Calculated properties

## aqueous [Cu(C2H7NO)2(H2O)2]²⁺, octahedral, doublet, ligand bound by 2 alcohol OH and 2 amine N, protonated at coordinated alcohol O ×2; ligand, in any protonation state: ethanolamine
ωB97M-V/SMD//B3LYP-D4 with no outer waters results
HOMO energy: -10.274 eV
LUMO energy (may be a diffuse state): -0.677 eV
continuum solvation energy: -815.0 kJ/mol
dipole moment relative to the centre of mass: 4.22 D

## neutral loss of NH3 on electron ionization of gaseous Rh(CO)(NH3) (products: Rh(CO)⁺ + NH3 + 2 e⁻)
PBE0-D3(BJ)//ωB97X-D3(BJ) results
remark: not checked against measurements
0 K thermochemical threshold energy: 9.14 eV

## monolayer MoS2, after replacing 2.9 S per nm² by 2 O each, reaction S(surface) + O2(g) → 2 O(surface) + 1/2 S2(g), 1.40 nm² cell
HSE06//r2SCAN+rVV10 results
remark: not checked against measurements; a rebuilt layer, which a real surface needn't reach; this coverage is unstable against its neighbours, or a lower structure was missed
cumulative average reaction energy up to this coverage, starting from zero: -0.61 eV

## O-loss channel forming Zr(OH)⁻ in DEA to gaseous ZrO(OH)
ωB97M-V//ωB97X-D3(BJ) results
remark: not checked against measurements
0 K thermochemical threshold energy: 7.08 eV

## single Mo adatom on Cu(111) with Zr in a quarter of its top layer
transition-state theory on RPBE with r2SCAN+rVV10's prefactor results
remark: not checked against measurements; the added element's arrangement is assumed; only a scale, as the barrier is under 3 kT
k_hop per path along the easiest direction (T = 25 °C): 2.7e+11 s⁻¹
k_hop per path along the easiest direction (T = 100 °C): 3.9e+11 s⁻¹
k_hop per path along the easiest direction (T = 250 °C): 5.9e+11 s⁻¹
k_hop per path along the easiest direction (T = 400 °C): 7.4e+11 s⁻¹

## gas-phase reaction e + CFCl2 → CFCl + Cl⁺ + 2e
PBE0-D3(BJ)//ωB97X-D3(BJ) results
remark: not checked against measurements
0 K thermochemical threshold energy: 15.78 eV

## gas-phase dissociation BCl2(OSiMe3)⁺ → BCl2⁺ + OSiMe3
ωB97M-V//ωB97X-D3(BJ) results
remark: not checked against measurements
D(0 K): 4.05 eV

## InF3 (01-12) surface, ligand transfer F* + HCl → Cl* + HF, which hands Cl to a top In atom (originally bonded to 6 F), lateral cell area of 1.17 nm²
r2SCAN+rVV10 results
remark: this method missed its lab check on barriers
ΔE‡ relative to the adsorbed state: 0.07 eV
transition-state energy relative to the separated reactants: -0.33 eV
Ea,rev (from the adsorbed products): 0.73 eV
highest overall barrier between any state and a later state, with the desorption step counted: 0.74 eV

## non-crystalline TiO2 with 4.1 surface OH groups per square nanometer, reaction C5H7O2* + H* → Hacac at a full inhibitor layer of acetylacetone (enol) (bound by Hacac + OH* → C5H7O2* + H2O; 2.0 per nm²), lateral cell area: 1.46 nm²
transition-state theory on HSE06-D3(BJ)//r2SCAN+rVV10 results
remark: r2SCAN+rVV10 missed its lab check on layers' densities and losses; a higher saddle may lie on the way; one patch of a glass that a learned potential made
forward Arrhenius activation energy at 250 °C: 0.28 eV
250 °C rate constant in the forward direction, as log10(k/s⁻¹): 10.3
base-10 logarithm of the reverse rate coefficient in s⁻¹ at 250 °C: 12.5

## amorphous HfO2 with one added Rh atom, in charge state +2, EF = (E_VBM + E_CBM)/2, averaged over the most favourable site per cell
DD-PBE0 on r2SCAN geometries results
remark: not checked against measurements; a learned potential made the glass; the glass settled further in some cells
dissolution energy with respect to a free Rh atom: -2.45 eV

## aqueous reaction Hf(OH)3-OSi(OH)3 + HF (Hf–O cleavage, Hf silicate cluster model), 3 additional explicit water molecules, 1 M etchant, pathway in which the metal first binds the incoming group
ωB97M-V/C-PCM//B3LYP-D4 results
remark: this method missed its lab check; includes the metal's uptake of water; the metal may hold too few waters; forms with a further bridge, which can be much lower, were left out
free energy of the pre-reaction complex with respect to the isolated reactants at 25 °C: -72.4 kJ/mol
G_rel of the 1st TS (forming Hf–F bond, 25 °C, zero at separated reactants): -1.2 kJ/mol
G_rel of the 1st intermediate (intact bond, new metal-bound group other than H2O, T = 25 °C, referenced to separated reactants): -112.7 kJ/mol
free energy of the second transition state (2 hydrogen transfers) with respect to the isolated reactants at 25 °C: -69.1 kJ/mol
second-intermediate free energy referenced to the free reactants (bond not yet broken, entering group other than water bonded to the metal, 25 °C): -78.3 kJ/mol
G_rel of the 3rd TS (Hf-O bond-breaking step, T = 25 °C, zero at isolated reactants): -38.0 kJ/mol

## freestanding HfO2 membrane with (112) faces and 5 cation layers, derived from the tetragonal P42/nmc polymorph, indexed with a = 3.6 Å, b = 3.6 Å, c = 5.2 Å, no adsorbates, symmetry imposed
LDA on r2SCAN+rVV10 geometries results
remark: not checked against measurements
relative energy of the parent bulk polymorph, referenced to bulk monoclinic P21/c: 114.6 meV per cation

## second saddle point on the path by which water, aided by H3PO4, cleaves the Si–N bond of the silicon nitride model compound SiF3-NHSiH3 in aqueous solution, 3 further explicit waters, etchant at 1 mol/L, associative path; at this point: 2 H transfers
B3LYP-D4/C-PCM results
d(Si–N) for the bond to the leaving group: 1.781 Å
magnitude of the imaginary frequency ν‡: 891 cm-1

## rutile TiO2 with 2 Ga_Ti and 1 V_O per 8-f.u. cell, RuO2-clamped (101) epitaxial film, most stable arrangement identified, space group P1, ideal rutile axis convention, fixed-strain monodomain values at 0 K
LDA results
remark: the same calculation in r2SCAN+rVV10 missed its lab check; for one orientation of the dopants; undoped rutile TiO2 comes out much too soft
through-thickness large-signal dielectric constant κ for a ±1 MV/cm field swing: 74.8
field-induced polarization perpendicular to the film at 1 MV/cm, for the stiffer field polarity: 6.19 μC cm⁻²
energy stored per unit volume at a through-thickness field of 1 MV/cm of the stiffer polarity: 3.03 J/cm³

## isolated neutral N–Ga atom pair, most stable electronic state found
scalar-relativistic r2SCAN results
highest occupied molecular orbital energy at a separation of 1.5 Å: -6.36 eV
highest occupied molecular orbital energy at a separation of 1.6 Å: -6.13 eV

## isolated neutral Sr–La atom pair, ΔE = E_pair − ΣE_atom, lowest electronic state identified
scalar-relativistic PBE0 results
remark: not checked against measurements
potential energy of interaction with the atoms 2.4 Å apart: 1.376 eV
potential energy of interaction with the atoms 2.6 Å apart: 0.461 eV
potential energy of interaction with the atoms 2.8 Å apart: -0.069 eV
potential energy of interaction with the atoms 3 Å apart: -0.347 eV